First-principles data

DFT-PBEsol predicts that Ba1 Mo1 S3 (#194) (+0.8% biaxial strain in the (11-20) plane) has a lattice constant a of 6.671 Å, a lattice constant c of 5.802 Å, a density of 4.927 g/cm³, a mean distance to the nearest neighbour of 2.602 Å, a shortest distance from S to its first shell of neighbours of 2.426 Å and a longest distance from S to its first shell of neighbours of 2.430 Å.
DFT-PBE gives Fe1 Ir6 Pd1 (#123) a density of states within about 0.2 eV of the Fermi level of 1.354 states/eV per atom, a spin polarisation near the Fermi level of 28.43 % and a largest spin moment on one atom of 2.489 μB.
DFT-PBEsol predicts that K1 Na1 Nb1 O6 Ta1 (#47) (-2.4% biaxial strain in the (100) plane) (remark: doubtful) has a hole mass (harmonic mean over directions) of 1.483 m_e.
PET-OMat-S (machine-learned potential) predicts that Cd2 Cl1 P1 (#156) has a bulk modulus of 25 GPa.
DFT-PBE predicts that GeSb2S2Te2 (Imm2) has a volume of 29.0 Å³ per atom.
MACE-MPA-0 (machine-learned potential) gives Ga1 La2 O6 Sc1 (#148) a volume of 12.8 Å³ per atom.
optB86b-vdW gives ZrTi3Si4 (Pm) (remark: doubtful: it includes the strain energy of another functional's geometry) a formation energy of -0.80 eV per atom.
DFT-PBEsol gives O2 Ti1 (#227) (+2.4% biaxial strain in the (001) plane) a lowest optical phonon at the zone centre (negative if imaginary) of 57.42 cm⁻¹, a mean electronic relative permittivity of 3.245, a long-wavelength refractive index (mean over directions) of 1.801 and a birefringence (extraordinary less ordinary index) of -0.061. In experiments on unstrained O2 Ti1 (anatase, I41/amd), the refractive index is 2.55 (visible). In experiments on unstrained O2 Ti1 (rutile, P42/mnm), the electronic permittivity is 7.37 (weighted mean over directions) and the size of the birefringence is 0.287 (at 589 nm).
DFT-PBE gives C1 O8 Si2 Sn1 (#71) a mean electron effective mass of 0.32 electron masses.
DFT (LDA) gives BaSeS (Cc) a shear modulus (Hill average) of 12.98 GPa and a Young's modulus (Hill average) of 35.31 GPa.
DFT-PBEsol gives AuAg2Sn (Pmm2) a formation energy of 0.04 eV per atom.
DFT-r2SCAN gives C3 Ta2 Zr1 (#10) a density of states within about 0.4 eV of the Fermi level of 0.277 states/eV per atom and an energy relative to the P21/m order of 18.18 meV/atom.
rigid-ion Morse (force field) gives O8 Si1 Ti3 (#12) (-0.8% biaxial strain in the (001) plane) an energy relative to the unstrained cell of 1.777 meV/atom and a mean in-plane stress, positive in tension of -3.683 GPa.
SevenNet-0 (machine-learned potential) gives Hf1 N3 Zr2 (#139) (+1.6% uniaxial strain along [001]) a volume of 12.2 Å³ per atom.
HSEsol+SOC gives ordered Sc$_{0.5}$In$_{0.5}$N (#166) a calculated band gap of 3.00 eV.
MACE-MPA-0+D3(BJ) (machine-learned potential) gives Bi1 O1 S2 Y1 (#129) a formation energy of -1.89 eV per atom.
DFT-PBEsol predicts that Au3 Cu1 Sn4 (#12) has a density of states within about 0.2 eV of the Fermi level of 0.329 states/eV per atom.
DFT-HSE06 predicts that TiSiC2 (P63mc) (+1.5% biaxial strain in the (0001) plane) has a calculated smallest direct gap of 1.892 eV.
DFT-PBEsol predicts that ordered Ta$_{0.25}$Nb$_{0.75}$S$_2$ (#10) has a shortest distance from Nb to its first shell of neighbours of 2.419 Å and a longest distance from Nb to its first shell of neighbours of 2.507 Å.
DFT-PBE gives Fe7 Ni1 (#229) (+1.5% uniaxial strain along [110]) a volume of 11.6 Å³ per atom.
DFT-PBE gives Ag1 O2 Sc1 (#156) (remark: doubtful: the cell is unstable against strain in DFT) an elastic constant C44 of 6.98 GPa.
DFT-r2SCAN gives AlIn2GaAs2Sb2 (Pmm2) (remark: doubtful: it includes the strain energy of another functional's geometry) a formation energy of -0.31 eV per atom.
rev-vdW-DF2 gives Cu1 Mg1 O2 (#99) a lattice constant a of 3.903 Å, a density of 3.796 g/cm³ and a mean distance to the nearest neighbour of 1.962 Å.
PET-MAD-S 1.6 (machine-learned potential) predicts that B2 Ba1 O6 Zr1 (#148) (+2% biaxial strain in the (0001) plane, other dimensions held) has an energy relative to the unstrained cell of 9.743 meV/atom and a mean in-plane stress, positive in tension of 5.676 GPa.